{"formula": "SrTiN2", "sg": "R-3m, No. 166", "xc": "rev-vdW-DF2", "density of electronic states g(E) within roughly 0.2 eV on either side of the Fermi level [states/eV per atom]": 0.061}
{"formula": "Ag5In", "sg": "C2/m, No. 12", "xc": "PET-OMat-S (machine-learned potential)", "G_VRH [GPa]": 19.00, "Hill Young's modulus EH [GPa]": 52.84, "Poisson's ratio from the Hill-averaged bulk and shear moduli": 0.391, "polycrystalline longitudinal elastic wave velocity vl [km/s]": 3.299, "polycrystalline transverse sound velocity [km/s]": 1.396, "Debye temperature (elastic) [K]": 177.4}
{"formula": "FeRhCoSi", "sg": "F-43m, No. 216", "case": "-1% [001] uniaxial strain", "xc": "HSE12s", "calculated bandgap energy [eV]": 0.0}
{"formula": "InAl3P3Sb", "sg": "P3m1, No. 156", "case": "cell parameters taken from InAl3P3As", "xc": "DFT-PBEsol", "minimum optical phonon frequency ω_min at the Γ point (imaginary modes negative) [cm^-1]": 37.58}